{"compound": "YBiTe3", "space_group": "R3m, no. 160", "method": "Boltzmann equation in r²SCAN+rVV10", "fractional contribution of intermode tunnelling to κph at T = 300 K from the phonon Boltzmann equation in r2SCAN [%]": 1.93, "r2SCAN Boltzmann-transport lattice thermal conductivity anisotropy (highest/lowest direction) at 300 K": 3.04, "smallest principal value of the lattice thermal conductivity tensor at 300 K from r²SCAN with van der Waals interactions [W/mK]": 0.945, "mode-averaged phonon linewidth normalized by frequency at 300 K in r2SCAN with van der Waals corrections [%]": 1.5, "κl,avg (300 K, phonon BTE, r2SCAN) [W/mK]": 2.23}
{"compound": "Cs2IrOCl5", "space_group": "Cmcm", "method": "DFT (LDA)", "TDDFT reflectance at 58.4 nm [%]": 10.3, "TDDFT reflectance at 30.4 nm [%]": 0.43, "absorption length at 58.4 nm (TDDFT) [nm]": 10.1, "absorption length at 30.4 nm (TDDFT) [nm]": 68.7}
{"compound": "MgV2O6 (magnesium metavanadate)", "space_group": "C2/c, no. 15", "method": "r²SCAN+U", "electronic contribution to the dielectric constant": 3.65, "lowest optic-mode frequency ω_opt,min [cm-1]": 75, "highest Γ-point phonon frequency including LO–TO splitting [cm-1]": 1053, "largest principal refractive index": 2.05, "largest principal value of Z*(V) [e]": 5.77}
{"compound": "Hf3OsCu2", "space_group": "P-3m1, no. 164", "method": "DFT-r2SCAN", "calculated density [g cm⁻³]": 13.98, "energy relative to the most stable decomposition products [meV/atom]": 15, "E_coh [eV atom⁻¹]": 6.19, "density of states at the Fermi level [per eV per atom]": 0.65}
{"compound": "SrSeO4 (strontium selenate)", "space_group": "I4_1/a, no. 88", "method": "the Bethe-Salpeter equation for an X-ray absorption spectrum (on r²SCAN's bands)", "Bethe–Salpeter O 1s photoabsorption cross section at the lowest-energy peak [Mb]": 3.06}
{"compound": "ordered LaTe0.75S0.25", "space_group": "R-3m, no. 166", "method": "r²SCAN+rVV10, for the best-conducting or the mean polarisation", "remark": "above a zero of ε1 at 1.93 eV that is too damped to count", "lowest plasmon energy (best-conducting or mean polarization) [eV]": 10.60}
{"compound": "MnAlSi", "space_group": "I4mm", "system": "(105) surface, no spin", "method": "DFT-r2SCAN", "remark": "may be polar", "surface energy per unit area [J/m^2]": 2.37}
{"compound": "Dy2NiReO6", "space_group": "P2_1/c, no. 14", "method": "Boltzmann equation in r²SCAN+U", "remark": "without scattering by spins", "lattice thermal conductivity anisotropy κ_max/κ_min at 300 K (r2SCAN+U, BTE)": 1.22, "smallest principal value of the lattice thermal conductivity tensor at 300 K from the Boltzmann transport equation with r²SCAN+U [W/mK]": 3.69, "average lattice thermal conductivity at 300 K from the Boltzmann transport equation with r2SCAN+U [W/mK]": 3.99}